{"compound": "CdPt2In", "space_group": "Pmm2, No. 25", "method": "PBEsol", "V/N [A^3/atom]": 17.0}
{"compound": "ordered Hf0.5Zr0.5O2", "space_group": "C2/m, No. 12", "method": "HSE06", "calculated energy gap [eV]": 5.77}
{"compound": "SrRu2BGe2", "space_group": "P4/mmm, No. 123", "method": "PET-OMAD-S (machine-learned potential)", "B_0 [GPa]": 126}
{"compound": "SrPbO2", "space_group": "Pmmn, No. 59", "method": "PBEsol", "remark": "doubtful: two programs disagree under PBEsol", "directional harmonic mean hole mass ⟨1/m_h*⟩⁻¹ [m_0]": 1.357}
{"compound": "TiRhPdAg", "space_group": "Pmmm, No. 47", "system": "with the lattice vectors of ZrRhPdAg", "method": "HSE12", "density of electronic states g(E) within roughly 0.2 eV on either side of the Fermi level [states/eV per atom]": 0.170, "Fermi-surface average of v_F [10⁵ m/s]": 4.711}
{"compound": "ordered Ta2.5Nb0.5C2", "space_group": "P4/m, No. 83", "system": "pressurized to 3 GPa", "method": "PBEsol", "V/N [A^3/atom]": 11.7}
{"compound": "AgCu5", "space_group": "Pmmm", "method": "MACE-MPA-0 (machine-learned potential)", "B_0 [GPa]": 118}
{"compound": "Au2NiIn", "space_group": "I-4m2", "system": "on the lattice of Au2AgIn", "method": "HSE06", "total magnetic moment per atom [μB/atom]": 0.24}
{"compound": "HfTa2W3", "space_group": "Cmm2, No. 35", "method": "r2SCAN", "crystal density [g cm⁻³]": 17.42, "average distance from each atom to its closest neighbor [angstrom]": 2.753, "a [angstrom]": 3.217, "unit-cell parameter b [angstrom]": 4.645, "cell parameter along the c axis [angstrom]": 13.93, "average of the 14 shortest interatomic distances from the Hf site [angstrom]": 3.080}
{"compound": "CdAl2O4", "space_group": "P-42m", "method": "r2SCAN", "remark": "doubtful: two programs disagree under PBEsol; without LO-TO splitting", "highest optical phonon frequency at Γ [1/cm]": 734}
{"compound": "LuTi2InC", "space_group": "P4/mmm", "method": "r2SCAN", "V/N [A^3/atom]": 17.1}
{"compound": "AlInSi2O7", "space_group": "C2", "method": "PBEsol", "lowest Γ-point phonon frequency excluding acoustic modes (imaginary reported as negative) [1/cm]": 70.80, "ε_∞ (isotropic average)": 3.384, "n_avg (long-wavelength limit, mean over directions)": 1.839}